First-principles data

melt-quenched amorphous InGaZnO4 (quench rate 270 K/ps), O atom (of a hydroxyl; neighbours In at 2.19 Å (which has 6 O), In at 2.19 Å (6 O), In at 2.42 Å (3 O); H at 0.983 Å; 0.98 Å from the defect) at interstitial H (charge -1; as a hydroxyl; nearest metals In at 2.6 Å, In at 2.7 Å, Ga at 2.8 Å, In at 2.8 Å and In at 3.0 Å)
functional: LAK on r²SCAN geometries
remark: such values missed their lab check; a learned potential made the glass; metals trap two of the electrons, and in HSE06 such forms are almost never as stable as charge +1; includes a lasting rearrangement of the glass
C_Q (e²qQ/h) of ¹⁷O: -5.93 MHz
EFG asymmetry parameter η: 0.71

amorphous In-Ga-Zn oxide (In:Ga:Zn = 4:2:3), O atom (bonded to 3 In and 1 Zn; 3.54 Å from the defect) at interstitial H (charge +1; as a hydroxyl; nearest metals Zn at 2.2 Å, Zn at 2.6 Å, In at 2.6 Å, In at 2.7 Å and In at 2.8 Å)
functional: r²SCAN
remark: such values missed their lab check; a learned potential made the glass
C_Q (e²qQ/h) of ¹⁷O: 2.16 MHz
EFG asymmetry parameter η: 0.69

amorphous Ga2O3, O atom (bonded to 3 Ga; 3.57 Å from the defect) at interstitial H (charge -1; as H on metal; nearest metals Ga at 1.5 Å, Ga at 2.3 Å, Ga at 3.0 Å, Ga at 3.4 Å and Ga at 3.5 Å)
functional: LAK on r²SCAN geometries
remark: such values missed their lab check; a learned potential made the glass; usually not the lowest form at this charge; includes a lasting rearrangement of the glass
C_Q (e²qQ/h) of ¹⁷O: 5.11 MHz

a-InGaZnO (In:Ga:Zn = 3:1:2), O atom (bonded to 1 In and 3 Zn; 3.84 Å from the defect) at an O vacancy (charge +2; the missing O was bonded to 1 In, 1 Ga and 2 Zn; nearest metals Zn at 2.0 Å, Zn at 2.3 Å, In at 2.6 Å, Ga at 2.6 Å and In at 3.3 Å)
functional: LAK on r²SCAN geometries
remark: such values missed their lab check; a learned potential made the glass; the sign means little, as η is near 1
C_Q (e²qQ/h) of ¹⁷O: 2.02 MHz

a-InGaZnO (In:Ga:Zn = 2:1:1), O atom (bonded to 4 In; 3.77 Å from the defect) at interstitial H (charge +1; as a hydroxyl; nearest metals Zn at 2.4 Å, Ga at 2.5 Å, In at 2.6 Å, In at 2.7 Å and In at 2.7 Å)
functional: HSE06 on r²SCAN geometries
remark: such values missed their lab check; a learned potential made the glass
C_Q (e²qQ/h) of ¹⁷O: -2.70 MHz

amorphous In2O3, O atom (bonded to 4 In at 2.10 to 2.30 Å), defect-free, quenched sample 4
functional: r²SCAN with semicore states
remark: such values missed their lab check; a learned potential made the glass
C_Q (e²qQ/h) of ¹⁷O: 2.13 MHz

a-InGaZnO (In:Ga:Zn = 1:3:2), O atom (bonded to 3 Ga; 3.56 Å from the defect) at an O vacancy holding one H (charge +1; as H on metal; the missing O was bonded to 2 Ga and 1 Zn; nearest metals Ga at 2.0 Å, Ga at 2.0 Å, Zn at 2.9 Å, Ga at 3.2 Å and Ga at 3.3 Å)
functional: LAK on r²SCAN geometries
remark: such values missed their lab check; a learned potential made the glass
C_Q (e²qQ/h) of ¹⁷O: 5.90 MHz

amorphous In-Ga-Zn oxide (In:Ga:Zn = 1:2:1), O atom (bonded to 3 Ga; to 2 Ga and 1 Zn without the defect; 2.80 Å from the defect) at interstitial H (charge -1; as H on metal; nearest metals Zn at 1.5 Å, Ga at 2.1 Å, In at 3.3 Å, Zn at 3.4 Å and Ga at 3.5 Å)
functional: LAK on r²SCAN geometries
remark: such values missed their lab check; a learned potential made the glass; usually not the lowest form at this charge; includes a lasting rearrangement of the glass
C_Q (e²qQ/h) of ¹⁷O: 4.82 MHz